DFT results

crystal	system	functional	remark	result
reaction Ti(CH3CH(CH3)O)* → Ti(CH3CH(CH2)O)* + H* on Si/Ti-terminated C54-TiSi2(131) (axes a < b < c)	-	harmonic transition-state theory on RPBE//rev-vdW-DF2	the barrier may be too low, as DFT didn't follow the whole path	log10(k$_{f}$/s⁻¹) at 200 °C 6.6; log10(k$_{f}$/s⁻¹) at 300 °C 7.6; log10(k$_{f}$/s⁻¹) at 400 °C 8.3; log10 of the reverse reaction rate per site in s⁻¹ at unit coverages and 300 °C 10.1
reaction Ru(C2H5)Cp(CO)2* → Ru(C2H4)Cp(CO)2* + H* on Ru(10-15) precovered with 8.9 O per nm²	lateral cell area: 1.69 nm²	harmonic transition-state theory on optB88-vdW//rev-vdW-DF2	the same calculation in rev-vdW-DF2 missed its lab check on clean surfaces' barriers; the layer rearranges into a higher form than its reference, and a lower one may exist; the layer has a lower arrangement that the search missed; the search may have missed a lower arrangement of the layer; may be too fast, as any rise to the separated fragments isn't counted; further bonds break past the saddle	log10(k$_{f}$/s⁻¹) at 200 °C -2.5; log10(k$_{f}$/s⁻¹) at 300 °C 0.1; log10(k$_{f}$/s⁻¹) at 400 °C 2.0
SiCl$_{3}$CH$_{2}$CHCH$_{2}$(a) → SiCl$_{2}$CH$_{2}$CHCH$_{2}$(a) + Cl(a) on CoSi$_{2}$(110)-Co/Si	-	harmonic transition-state theory on rev-vdW-DF2	this method missed its lab check on barriers	log10(k$_{f}$/s⁻¹) at 200 °C 6.5; log10(k$_{f}$/s⁻¹) at 300 °C 7.5; log10(k$_{f}$/s⁻¹) at 400 °C 8.2; log10 of the reverse reaction rate per site in s⁻¹ at unit coverages and 300 °C -1.1; reactive sticking coefficient at 300 °C (log10) -0.4
RhF$_{6}$* → RhF$_{5}$* + F* on Rh(111) precovered with 5.0 C$_{2}$H$_{5}$/nm²	lateral cell area: 1.01 nm²	harmonic transition-state theory on optB88-vdW//rev-vdW-DF2	the same calculation in rev-vdW-DF2 missed its lab check on clean surfaces' barriers; may be too fast, as any rise to the separated fragments isn't counted	log10(k$_{f}$/s⁻¹) at 200 °C 3.4; log10(k$_{f}$/s⁻¹) at 300 °C 5.2; log10(k$_{f}$/s⁻¹) at 400 °C 6.5
the reaction N2H4* → NH2NH* + H* on Mo(321) precovered with 7.2 Cl per nm²	1.11 nm² cell	harmonic transition-state theory on rev-vdW-DF2	this method missed its lab check on clean surfaces' barriers	log10(k$_{f}$/s⁻¹) at 200 °C 7.8; log10(k$_{f}$/s⁻¹) at 300 °C 8.7; log10(k$_{f}$/s⁻¹) at 400 °C 9.3; log10 of the reverse reaction rate per site in s⁻¹ at unit coverages and 300 °C 3.1
reaction Ir(MeCp)(chd)* → Ir(chd)* + (MeCp)* on Ir(100)	chd: 1,3-cyclohexadiene	harmonic transition-state theory on r2SCAN+rVV10//rev-vdW-DF2	the same calculation in rev-vdW-DF2 missed its lab check on barriers; an adsorbate's ring lies on the surface, and has nearly left its metal	log10(k$_{f}$/s⁻¹) at 200 °C 6.6; log10(k$_{f}$/s⁻¹) at 300 °C 7.8; log10(k$_{f}$/s⁻¹) at 400 °C 8.7
HCO* → CH* + O* on η2-CuAl(001) (Al/Cu-terminated, axis convention b < c < a)	-	harmonic transition-state theory on optB88-vdW//rev-vdW-DF2	the same calculation in rev-vdW-DF2 missed its lab check on barriers	log10(k$_{f}$/s⁻¹) at 200 °C 7.4; log10(k$_{f}$/s⁻¹) at 300 °C 8.3; log10(k$_{f}$/s⁻¹) at 400 °C 9.0; log10 of the reverse reaction rate per site in s⁻¹ at unit coverages and 300 °C -1.1
the reaction Ru(CH3CH(CH2)CH3)Cl(CO)3* + H* → RuCl(CO)3* + CH3CH(CH3)CH3* on Al/Ru-terminated RuAl(110)	-	harmonic transition-state theory on rev-vdW-DF2	this method missed its lab check on barriers; a ligand is bound by another atom than usual; a much lower path may exist	base-10 logarithm of the per-site forward rate constant in s⁻¹ at 200 °C and unit coverages -3.2; base-10 logarithm of the per-site forward rate constant in s⁻¹ at 300 °C and unit coverages -0.1; base-10 logarithm of the per-site forward rate constant in s⁻¹ at 400 °C and unit coverages 2.0
NiCl$_{2}$* decomposition to NiCl* + Cl* over Ni/Si-terminated NiSi(111) with 2.6 atoms/nm² of predeposited silicon	lateral cell area: 1.16 nm²	harmonic transition-state theory on rev-vdW-DF2	this method missed its lab check on clean surfaces' barriers; it may split as it lands	log10(k$_{f}$/s⁻¹) at 200 °C 10.1; log10(k$_{f}$/s⁻¹) at 300 °C 10.5; log10(k$_{f}$/s⁻¹) at 400 °C 10.8
elementary step CHCHCH* + * → C$_{2}$H$_{2}$* + CH* on Al-terminated NiAl(100)	-	harmonic transition-state theory on r2SCAN+rVV10//rev-vdW-DF2	the same calculation in rev-vdW-DF2 missed its lab check on barriers; a much lower path may exist	log10(k$_{f}$/s⁻¹) at 200 °C -10.1; log10(k$_{f}$/s⁻¹) at 300 °C -6.1; log10(k$_{f}$/s⁻¹) at 400 °C -3.2; log10 of the reverse reaction rate per site in s⁻¹ at unit coverages and 300 °C -3.2
reaction Cu(hfac)(vtms)* → Cu(hfac)* + vtms* on Al-terminated θ-CuAl2(001) precovered with 21.9 Cu per nm²	1.83 nm² cell, hfac: hexafluoroacetylacetonate, vtms: vinyltrimethylsilane, SiC5H12	harmonic transition-state theory on RPBE//rev-vdW-DF2	the surface itself rearranges; the layer rearranges into a lower form than its reference; it may split as it lands; counts from the reactant's rearranged layer; the layer is metastable; may be too fast, as any rise to the separated fragments isn't counted; the reactant is unbound in this method, so this means little	log10(k$_{f}$/s⁻¹) at 200 °C 7.5; log10(k$_{f}$/s⁻¹) at 300 °C 8.3; log10(k$_{f}$/s⁻¹) at 400 °C 8.9
O-transfer step from adsorbed POF$_{3}$ to the Pt(111) surface, POF$_{3}$* → PF$_{3}$* + O*	-	harmonic transition-state theory on rev-vdW-DF2	this method missed its lab check on barriers; the barrier may be too low, as DFT didn't follow the whole path	log10(k$_{f}$/s⁻¹) at 200 °C 4.5; log10(k$_{f}$/s⁻¹) at 300 °C 5.7; log10(k$_{f}$/s⁻¹) at 400 °C 6.5; log10 of the reverse reaction rate per site in s⁻¹ at unit coverages and 300 °C 6.5; reactive sticking coefficient at 300 °C (log10) -7.5
Si$_{2}$Cl$_{6}$(ad) → 2 SiCl$_{3}$(ad) on Si-terminated Mo$_{3}$Si(110), precovered with 8.9 Si per nm²	lateral cell area: 1.35 nm²	harmonic transition-state theory on r2SCAN+rVV10//rev-vdW-DF2	the same calculation in rev-vdW-DF2 missed its lab check on clean surfaces' barriers; the path may rise further; only an estimate, as no saddle converged; may be too fast, as any rise to the separated fragments isn't counted	log10(k$_{f}$/s⁻¹) at 200 °C 3.6; log10(k$_{f}$/s⁻¹) at 300 °C 5.1; log10(k$_{f}$/s⁻¹) at 400 °C 6.2; reactive sticking coefficient at 300 °C (log10) -7.0